{"formula": "LiBiZr2O6", "sg": "P4/mmm", "xc": "PBE", "calculated Eg (direct) [eV]": 2.394}
{"formula": "Al4Sb3As", "sg": "P-43m", "xc": "PBEsol", "electron band mass [m_0]": 0.17}
{"formula": "AlSe", "case": "sheet", "xc": "LDA", "valence band maximum below the vacuum level [eV]": 5.3}
{"formula": "Cu2GaAlO4", "sg": "P-3m1", "xc": "WC", "remark": "doubtful", "directionally averaged hole effective mass (harmonic mean) [m_0]": 4.359}
{"formula": "ScAlGa2O6", "sg": "R3", "xc": "r²SCAN", "electron band mass [m_0]": 0.39}
{"formula": "CrMn2AlN", "sg": "P4/mmm", "xc": "LDA", "atomic volume [Å³ per atom]": 10}
{"formula": "HfPtSi4", "sg": "Amm2", "case": "at 4 GPa", "xc": "PBE", "atomic volume [Å³ per atom]": 15}
{"formula": "HfZr3O8", "sg": "Amm2", "case": "+1.5% uniaxial strain along [100], other dimensions held", "xc": "PBEsol", "electron band mass [m_0]": 0.78}